Crystal & Theory & Remark & ΔE of dissociation at 0 K [eV] \\
\hline
gas-phase dissociation MoCp(CO)2(NO)⁺ → MoCp(CO)2⁺ + NO & ωB97M-V//ωB97X-D3(BJ) & not checked against measurements; far from the other functionals; the double hybrid and the other functionals disagree; a ground state's spin is unsure & 2.48 \\